DFT results

Lithium at the hafnium position in monoclinic hafnium dioxide (P2$_1$/c) (net magnetization 1 μB (q = 0), 0 μB (q = -1)) was studied in r2SCAN (remark: the host also self-traps holes; such energies were too low in their lab check), where its E$_{opt}$ (vertical), hole photoionization to the valence band from charge 0 equals 2.12 eV.

Within r2SCAN, vanadium (V, which isn't a vacancy) on Ga's site in InGaZnO4 (P2/m) (with its cations ordered, net spin 1 μB at charge +1 and 2 μB at charge 0) (remark: one charge would lose its carrier to a band; such energies were too low in their lab check) is found to have an E$_{opt}$ (vertical), electron photoionization to the conduction band from charge 0 of 0.90 eV and a vertical optical emission energy, defect to valence band, charge 0 before capture of 0.89 eV.

Within HISS, selenium at the nitrogen position in β-trisilicon tetranitride (3-fold Si-coordinated N site, mean distance 1.74 Å, total magnetic moment 0 μB for q = +1 and 1 μB for q = 0, metastable configuration for q = 0) (remark: one charge is never the lowest (negative U); such values missed their lab check) is found to have an E$_{opt}$ (vertical), electron photoionization to the conduction band from charge 0 of 3.29 eV and a vertical optical emission energy, defect to valence band, charge 0 before capture of 3.33 eV.